First-principles data

PET-OMat-S (machine-learned potential) run on rhombohedral NaGdSe2 (space group R-3m) finished: atomic volume = 26.6 Å3/atom
DFT-r2SCAN run on trigonal TiCuB (space group P-3m1), biaxially strained by -3% in the (0001) plane finished: ε_zz (z normal to the (0001) plane) = 2.797 %
DFT-r2SCAN run on rhombohedral Al4BN4As (space group R3m), at 1 gigapascals finished: atomic volume = 11.6 Å3/atom
DFT-PBEsol run on TiCo5 (space group Cm), +1.5% biaxial strain in the (010) plane, other dimensions held finished: DOS near E_F (about ±0.2 eV) = 0.987 states/eV per atom, spin polarisation in the vicinity of the Fermi level = -29.17 %, maximum local spin moment = 1.342 Bohr magnetons, strain energy = 7.442 meV per atom, ⟨σ_∥⟩ (tension positive) = 6.938 GPa
DFT-r2SCAN run on Zr3Pd2Ni2Bi2P2 (space group Pm) finished: DOS near E_F (about ±0.4 eV) = 0.392 states/eV per atom
HISS run on rhombohedral ZnCrF6 (space group R-3) finished: total magnetic moment per atom = 0.25 μB per atom
HLE17 run on orthorhombic CsCuSe (space group Cmcm) finished: electron effective mass m* = 0.50 m₀
rev-vdW-DF2 run on ZrSnPtS6 (space group P3m1), -0.5% biaxial strain in the (0001) plane finished: reciprocal of the direction-averaged inverse hole effective mass = 1.192 m₀, strain energy = 0.647 meV per atom, ⟨σ_∥⟩ (tension positive) = -0.868 GPa
vdW-DF-cx run on orthorhombic BaSrRhH5 (space group Imm2) finished: formation energy = -0.67 eV atom⁻¹
DFT-HSE06 run on Cu5In2 (space group Cccm), on the lattice of Ag5In2 finished: calculated band gap = 0.00 eV
DFT-HSE06 run on triclinic La4ZnNi3O10 (space group P-1) finished: atomic volume = 13.1 Å3/atom
TPSS run on tetragonal GeSi7 (space group P-4m2) finished: calculated lowest direct bandgap = 0.715 eV
B1WC run on tetragonal AuInGeS4 (space group I-4), cell parameters taken from AgInGeS4 finished: calculated band gap = 1.93 eV
DFT-PBEsol run on monoclinic RhCu5 (space group C2/m) finished: atomic volume = 11.9 Å3/atom
vdW-DF-cx run on orthorhombic La4Pt3Zn (space group Pmm2) (remark: doubtful: it includes the strain energy of another functional's geometry) finished: formation energy = -0.88 eV atom⁻¹
rev-vdW-DF2 run on Ga2ClBr5 (space group Pm) finished: calculated band gap = 2.91 eV